{"formula": "potassium manganese fluoride (K2MnF5)", "sg": "P4/mmm, No. 123", "xc": "HSE06", "remark": "not the ground state", "total magnetic moment per atom [μB per atom]": 0.50}
{"formula": "MnFeZrGe2", "sg": "I-4m2", "xc": "PBEsol", "total magnetic moment per atom [μB per atom]": 0.72}
{"formula": "strontium scandium ruthenium oxide (Sr2ScRuO6)", "sg": "C2/m, No. 12", "xc": "AM05", "total magnetic moment per atom [μB per atom]": 0.26}
{"formula": "Mn6CoPtNi4", "sg": "Amm2", "xc": "r2SCAN", "total magnetic moment per atom [μB per atom]": 2.39}